First-principles data

At the r2SCAN+rVV10 level, rhombohedral Mg3LaSb3 [R-3] shows a formation energy of -0.79 eV/atom.
According to r2SCAN+rVV10, trigonal Au2BaNaSb2 [P-3m1] has a volume of 27.4 Å³/atom.
According to an optimally tuned hybrid (PBE-based, with a spin-orbit correction), orthorhombic Ti2SrO5 [Pmmn] has a computed excess of the least direct gap over the band gap, by the optimally tuned hybrid of 0.00 eV.
At the DFT-r2SCAN level, monoclinic RbCuCl3 (rubidium copper trichloride) [C2/c] shows a spin polarisation of a current along its best direction of 0.0 %, a largest altermagnetic splitting of 0.00 eV, a mean altermagnetic splitting of 0.000 eV and a lead of the best altermagnetic order over the best other of -11.2 meV per magnetic atom.